Calculated properties

Calculations on Rb2YGaBr6 (R-3) with DFT (r2SCAN) yield a computed lowest direct bandgap of 3.590 eV.
Calculations on Cu$_4$TiAgPt$_4$ (Pmmm, no. 47) (-1.5% (100) biaxial strain) with CHGNet 0.3.0 (machine-learned potential) (remark: without LO-TO splitting) yield a maximum zone-center phonon frequency (no LO-TO splitting) of 200 cm^-1.